Crystal, Symmetry, Case, Method, Result
CaLa2Ni4Ga2, No. 12, "(001)-oriented surface, 8.0-Å-thick slab", DFT (LDA), density of states within about 0.2 eV of the Fermi level 0.656 states/eV per atom
Ti5Ru6As, -, "slab model of the (001) surface, film thickness ~13 Å, plane indexed on the ordered lattice, Mn replacing the outermost Ti atoms", DFT (PBEsol), density of states within about 0.2 eV of the Fermi level 0.492 states/eV per atom; spin polarisation near the Fermi level 3.50 %; largest spin moment on one atom 3.696 μB